Computed values

With HSE06, we obtain for rutile MgF2 (P42/mnm) (remark: the highest polar mode's) an ω_TO(Γ) of 443 cm⁻¹.
Calculations on K3SbS4 (Cmc21) with HSE06 (remark: the highest polar mode's) yield an ω_TO(Γ) of 386 cm⁻¹.
Calculations on BN (F-43m) with LAK yield an ω_TO(Γ) of 1048 cm⁻¹. Experiment gives it a zone-centre TO phonon of 1054.7 cm⁻¹ (cubic, zero-pressure intercept of linear pressure fit, Raman spectroscopy).
Calculations on halite (NaCl) with BLYP yield an ω_TO(Γ) of 138 cm⁻¹. Experiment gives NaCl (Fm-3m) a zone-centre TO phonon of 165 cm⁻¹ (rock salt).